- molybdenum disilicide (space group #139), Si excess of 0.2 at.%: RPBE + transition-state theory with r²SCAN vibrations (remark: the same calculation in r2SCAN missed its lab check on diffusion in compounds; a lower path may exist; may not be converged with the cell's size) E$_{a}$(Mo, ⊥ c, 300 °C) for net transport, non-tracer 4.10 eV, log10 of the mass-transport (not tracer) diffusion coefficient of Mo in cm²/s at 100 °C in the basal plane -59.2, log10 of the mass-transport (not tracer) diffusion coefficient of Mo in cm²/s at 300 °C in the basal plane -39.8, log10 of the mass-transport (not tracer) diffusion coefficient of Mo in cm²/s at 400 °C in the basal plane -34.5